DFT results

1. trigonal Rh3Mn2Ge (space group P-3m1), at a pressure of 9 GPa: r²SCAN electronic density of states near the Fermi level (within about 0.2 eV) 0.232 states/eV per atom, degree of spin polarisation around EF 68.88 %, max. atomic spin moment ms 3.869 Bohr magnetons, orbital part of the moment on the most strongly magnetic element 0.015 Bohr magnetons
2. monoclinic Hg3ZnBeTe5 (space group Pm), (001) biaxial strain, ε = -3%: r²SCAN volume per atom 30.2 Å3/atom